Computed values

DFT (r2SCAN) gives tetragonal Ba1 In1 Pt2 Zn1 (I4̄m2) a plasma frequency of 5.19 eV, a root-mean-square Fermi velocity of 7.23 ×10⁵ m/s, a product of electrical resistivity ρ and carrier mean free path λ of 13.8 ×10⁻¹⁶ Ω m², a smallest intraband plasma frequency of 4.91 eV, a highest plasma frequency ωp in any direction of 5.32 eV and a resistivity × MFP along the best axis of 12.7 ×10⁻¹⁶ Ω m².
DFT (r2SCAN) predicts that AuZn11In (C2/m) has a plasma frequency of 6.67 eV, a root-mean-square Fermi velocity of 9.89 ×10⁵ m/s, a product of electrical resistivity ρ and carrier mean free path λ of 11.8 ×10⁻¹⁶ Ω m², a smallest intraband plasma frequency of 6.51 eV, a highest plasma frequency ωp in any direction of 6.77 eV and a resistivity × MFP along the best axis of 11.2 ×10⁻¹⁶ Ω m².
DFT (r2SCAN) predicts that orthorhombic Ba1 Ca2 Ga2 Ge2 (Immm) has a plasma frequency of 2.59 eV, a root-mean-square Fermi velocity of 5.13 ×10⁵ m/s, a product of electrical resistivity ρ and carrier mean free path λ of 38.2 ×10⁻¹⁶ Ω m², a smallest intraband plasma frequency of 1.11 eV, a highest plasma frequency ωp in any direction of 3.44 eV and a resistivity × MFP along the best axis of 22.1 ×10⁻¹⁶ Ω m².
DFT (r2SCAN) predicts that Ni14GeAs (P4/mmm) has a plasma frequency of 3.50 eV, a root-mean-square Fermi velocity of 2.25 ×10⁵ m/s, a product of electrical resistivity ρ and carrier mean free path λ of 11.7 ×10⁻¹⁶ Ω m², a smallest intraband plasma frequency of 3.33 eV, a highest plasma frequency ωp in any direction of 3.58 eV and a resistivity × MFP along the best axis of 11.4 ×10⁻¹⁶ Ω m².
DFT (r2SCAN) gives orthorhombic Fe1 Ga1 Ge1 (Fddd) a plasma frequency of 4.11 eV, a root-mean-square Fermi velocity of 4.42 ×10⁵ m/s, a product of electrical resistivity ρ and carrier mean free path λ of 15.3 ×10⁻¹⁶ Ω m², a smallest intraband plasma frequency of 3.81 eV, a highest plasma frequency ωp in any direction of 4.64 eV and a resistivity × MFP along the best axis of 12.8 ×10⁻¹⁶ Ω m².
DFT (r2SCAN) predicts that tetragonal Hf4 Ir3 V1 (I4/mmm) has a plasma frequency of 3.72 eV, a root-mean-square Fermi velocity of 3.82 ×10⁵ m/s, a product of electrical resistivity ρ and carrier mean free path λ of 16.3 ×10⁻¹⁶ Ω m², a smallest intraband plasma frequency of 2.67 eV, a highest plasma frequency ωp in any direction of 4.14 eV and a resistivity × MFP along the best axis of 13.5 ×10⁻¹⁶ Ω m².
r²SCAN+rVV10 predicts that Y2PdSb2 (P63mc) has a plasma frequency of 0.86 eV, a root-mean-square Fermi velocity of 2.90 ×10⁵ m/s, a product of electrical resistivity ρ and carrier mean free path λ of 256 ×10⁻¹⁶ Ω m², a smallest intraband plasma frequency of 0.78 eV, a highest plasma frequency ωp in any direction of 0.90 eV and a resistivity × MFP along the best axis of 231 ×10⁻¹⁶ Ω m².
DFT (r2SCAN) predicts that CrCo2InC (P4/mmm) has a plasma frequency of 3.57 eV, a root-mean-square Fermi velocity of 3.12 ×10⁵ m/s, a product of electrical resistivity ρ and carrier mean free path λ of 13.4 ×10⁻¹⁶ Ω m², a smallest intraband plasma frequency of 3.10 eV, a highest plasma frequency ωp in any direction of 4.36 eV and a resistivity × MFP along the best axis of 9.31 ×10⁻¹⁶ Ω m².
DFT (r2SCAN) gives orthorhombic In1 Sn6 Sr2 (Immm) a plasma frequency of 4.43 eV, a root-mean-square Fermi velocity of 7.95 ×10⁵ m/s, a product of electrical resistivity ρ and carrier mean free path λ of 20.8 ×10⁻¹⁶ Ω m², a smallest intraband plasma frequency of 3.61 eV, a highest plasma frequency ωp in any direction of 4.86 eV and a resistivity × MFP along the best axis of 17.8 ×10⁻¹⁶ Ω m².
DFT (r2SCAN) predicts that monoclinic Ni2 Pt2 V1 (C2/m) has a plasma frequency of 3.65 eV, a root-mean-square Fermi velocity of 2.53 ×10⁵ m/s, a product of electrical resistivity ρ and carrier mean free path λ of 10.8 ×10⁻¹⁶ Ω m², a smallest intraband plasma frequency of 3.25 eV, a highest plasma frequency ωp in any direction of 3.86 eV and a resistivity × MFP along the best axis of 9.76 ×10⁻¹⁶ Ω m².
DFT (r2SCAN) predicts that ScAg2Sb (P4/mmm) has a plasma frequency of 3.97 eV, a root-mean-square Fermi velocity of 6.62 ×10⁵ m/s, a product of electrical resistivity ρ and carrier mean free path λ of 22.1 ×10⁻¹⁶ Ω m², a smallest intraband plasma frequency of 2.62 eV, a highest plasma frequency ωp in any direction of 4.49 eV and a resistivity × MFP along the best axis of 18.1 ×10⁻¹⁶ Ω m².
DFT (r2SCAN) gives Sr2Ca3 (Ibam) a plasma frequency of 2.08 eV, a root-mean-square Fermi velocity of 3.47 ×10⁵ m/s, a product of electrical resistivity ρ and carrier mean free path λ of 43.2 ×10⁻¹⁶ Ω m², a smallest intraband plasma frequency of 1.88 eV, a highest plasma frequency ωp in any direction of 2.36 eV and a resistivity × MFP along the best axis of 35.3 ×10⁻¹⁶ Ω m².